Calculated properties

Crystal	Symmetry	Functional	Result
TiVAl2	P4/mmm	r2SCAN	mean Bader basin volume (Ti) 12.0 Å³; mean Bader basin volume (V) 15.0 Å³; mean Bader basin volume (Al) 17.3 Å³
AuPt2Pd	R-3m	r2SCAN	absorption of a small sphere in water (400 to 700 nm) 15 μm²/μm³; absorption of a small sphere in water (700 to 1350 nm) 2.9 μm²/μm³
SnPb2CaBr8	P2/m	r2SCAN+rVV10	electron mass (along b) 0.42 m_e; electron mass (at 10° from c) 0.93 m_e; electron mass (at 10° from the normal to the bc plane) 2.7 m_e
Eu2LuNbO6	P21/c	r2SCAN	volume 13.6 Å³/atom